Calculated properties

Within PBEsol, the W-doped (20-21)[1-210] symmetric tilt GB in hcp Ru (one solute per 0.72 nm² of boundary area) (remark: the same calculation in r2SCAN missed its lab check) is found to have a lowest segregation energy, referenced to a substitutional site in bulk Ru (negative values favour segregation) of -0.24 eV.